{"compound": "oxygen vacancy, amorphous InGaZnO4, 3 K/ps cooling", "system": "168-atom sample no. 4, Fermi level at the conduction band minimum, against ½O2", "method": "DD-PBE0", "remark": "a learned potential made the glass; not checked against measurements", "ΔE_f(min) + ΔE_m(long-range) for charge state +2 [eV]": 4.72}